Simulation summary

Formula; Case; Functional; Remark; ΔE relative to wurtzite [meV per formula unit]
cubic rocksalt (B1) AlN with 33.3% scandium substitution on the cation sublattice; stress-free, Al32Sc16N48 SQS supercell, one configuration; PBEsol; the same calculation in r2SCAN+rVV10 missed its lab check; 39.5
cubic rocksalt (B1) Al0.83Sc0.17N with 4.17% indium substitution on the cation sublattice; stress-free, Al38Sc8In2N48 SQS supercell, one configuration; PBEsol; the same calculation in r2SCAN+rVV10 missed its lab check; 167.8
rs-AlN with 12.5% Zr and 4.17% charge-compensating vacancies on the cation sites; stress-free, Al40Zr6N48 SQS supercell, one configuration; r2SCAN+rVV10; this method missed its lab check; 221.6
layered hexagonal GaN co-doped with 25 cat% Zn and 25 cat% Si, held flat; stress-free, Ga24Zn12Si12N48 SQS supercell, one configuration; r²SCAN; not checked against measurements; 500.8
layered hexagonal (held flat) Al0.67Sc0.33N with Ti on 2.08% of the cation sites and C on 2.08% of the anion sites; stress-free, one quasi-random Al31Sc16TiCN47 cell; r2SCAN+rVV10; not checked against measurements; 70.7
zb-GaN supercell whose cation sublattice is 8.33% zinc and whose anion sublattice is 8.33% oxygen; stress-free, Ga44Zn4N44O4 SQS supercell, one configuration; PBEsol; not checked against measurements; 6.1
zb-Al0.67Sc0.33N supercell whose cation sublattice is 4.17% titanium and whose anion sublattice is 4.17% carbon; stress-free, Al30Sc16Ti2C2N46 SQS supercell, one configuration; r2SCAN+rVV10; not checked against measurements; 118.5
h-BN-like AlN with 41.7% Sc substitution on the cation sublattice, layers constrained to be planar; stress-free, Al28Sc20N48 SQS supercell, one configuration; r2SCAN+rVV10; not checked against measurements; 37.2
layered hexagonal (held flat) Al0.83Sc0.17N with Gd on 12.5% of the cation sites; stress-free, one quasi-random Al34Sc8Gd6N48 cell; r²SCAN; not checked against measurements; 172.9
zincblende AlN with 16.7% Dy cation substitution; stress-free, Al40Dy8N48 SQS supercell, one configuration; PBEsol; not checked against measurements; 72.0
layered hexagonal (held flat) Al0.67Sc0.33N with Y on 8.33% of the cation sites; stress-free, one quasi-random Al28Sc16Y4N48 cell; LDA; not checked against measurements; 49.7
O-doped zinc-blende Ga0.75Sc0.25N with 12.5% anion substitution and compensating cation vacancies on 4.17% of cation sites; stress-free, Ga34Sc12N42O6 SQS supercell, one configuration; r²SCAN; not checked against measurements; 53.6
zinc blende GaN with Zn on 8.33% of the cation sites and Zr on 8.33% of the cation sites; stress-free, one quasi-random Ga40Zn4Zr4N48 cell; HSE06 on r2SCAN+rVV10 geometries; not checked against measurements; 15.9
layered hexagonal AlN co-doped with 33.3 cat% Mg and 16.7 cat% V, held flat; stress-free, Al24Mg16V8N48 SQS supercell, one configuration; HSE06 on r2SCAN+rVV10 geometries; not checked against measurements; 52.0
zinc blende AlN with Er on 4.17% of the cation sites; stress-free, one quasi-random Al46Er2N48 cell; PBEsol; not checked against measurements; 50.9
cubic rocksalt (B1) Al0.67Sc0.33N with 16.7% lanthanum substitution on the cation sublattice; stress-free, Al24Sc16La8N48 SQS supercell, one configuration; LDA; the same calculation in r2SCAN+rVV10 missed its lab check; 122.8
Zn/W co-doped rocksalt AlN with 6.25% Zn and 2.08% W on the cation sites; stress-free, Al44Zn3WN48 SQS supercell, one configuration; r²SCAN; the same calculation in r2SCAN+rVV10 missed its lab check; 351.8
cubic rocksalt (B1) AlN with 16.7% scandium substitution on the cation sublattice; stress-free, Al40Sc8N48 SQS supercell, one configuration; LDA; the same calculation in r2SCAN+rVV10 missed its lab check; 99.6
zinc blende Al0.67Sc0.33N with Mg on 18.8% of the cation sites and compensating vacancies on 6.25% of the N sites; stress-free, one quasi-random Al23Sc16Mg9N45 cell; r²SCAN; not checked against measurements; 136.4
zinc blende GaN; fully relaxed cell; HSE06 on r2SCAN+rVV10 geometries; not checked against measurements; 18.9
zinc blende GaN with Mg on 4.17% of the cation sites and Hf on 4.17% of the cation sites; stress-free, one quasi-random Ga44Mg2Hf2N48 cell; HSE06 on r2SCAN+rVV10 geometries; not checked against measurements; 33.6
h-BN-like Ga0.75Sc0.25N with 8.33% La substitution on the cation sublattice, layers constrained to be planar; stress-free, Ga32Sc12La4N48 SQS supercell, one configuration; PBEsol; not checked against measurements; 229.4
cubic rocksalt (B1) GaN with 41.7% lutetium substitution on the cation sublattice; stress-free, Ga28Lu20N48 SQS supercell, one configuration; r²SCAN; the same calculation in r2SCAN+rVV10 missed its lab check; 349.5
cubic rocksalt (B1) AlN with 25% indium substitution on the cation sublattice; stress-free, Al36In12N48 SQS supercell, one configuration; LDA; the same calculation in r2SCAN+rVV10 missed its lab check; 352.1